Computed values

[HSE06] KLaSSe(11-20) slab in #160, film 8.6 angstroms in thickness: surface energy per unit area = 0.61 J/m^2
[PBEsol] zircon-type TmVO4(110) slab, film 5.0 angstroms in thickness: surface energy per unit area = 0.76 J/m^2
[HSEsol] ThIrSi3(100) slab in #107, film 4.2 angstroms in thickness (remark: doubtful: it includes the strain energy of another functional's geometry): surface energy per unit area = 1.69 J/m^2
[SevenNet-0 (machine-learned potential)] LaNi2SnP(100) slab in #129, film 10.6 angstroms in thickness: surface energy per unit area = 0.81 J/m^2
[LDA] MgCd2Se3(10-10) slab in #164, film 6.8 angstroms in thickness (remark: doubtful: it includes the strain energy of another functional's geometry): surface energy per unit area = 0.71 J/m^2
[MS-PBEl] FrNaH2 in P4/nmm, (100) surface, 18.0 Å film (remark: doubtful: it includes the strain energy of another functional's geometry): surface energy per unit area = 0.17 J/m^2
[HSE06] MgSnSi2O6 in C2/c, (001) surface, 10.3 Å film: surface energy per unit area = 0.67 J/m^2
[EAM (force field)] TiTaAl(10-10) slab in #194, film 7.9 angstroms in thickness: surface energy per unit area = 1.26 J/m^2